the gas-phase ligand exchange ZrF4 + SiH2I2 → ZrF3I + SiH2FI
functional: ωB97X-D3(BJ)
Zr–F bond distance (reacting bond, first reactant): 1.90 Å
Mayer bond order in reactant 1 of the Zr–F bond involved in the reaction: 0.92
Hirshfeld partial charge on the Zr atom of the first reactant: 1.06 e
Si–I interatomic distance for the bond undergoing reaction in the second reactant: 2.41 Å
Mayer's bond order for the reacting silicon-iodine bond in the second-listed reactant: 1.18
charge on the silicon centre in the second reactant by Hirshfeld partitioning: 0.24 e